First-principles data

Calculations on trigonal ordered MgS0.125Se0.875 in P3m1 (ε_biax = -3% in the (0001) plane) with vdW-DF-C09 yield a directionally averaged hole effective mass (harmonic mean) of 0.699 m_e. With r2SCAN meta-GGA, we obtain for α-trizinc diphosphide (+2.4% axial strain along [001] at fixed cross-section) a directionally averaged hole effective mass (harmonic mean) of 0.236 m_e, a ΔE vs. the undeformed cell of 3.106 meV atom⁻¹ and a uniaxial normal stress (compression negative) of 2.574 GPa.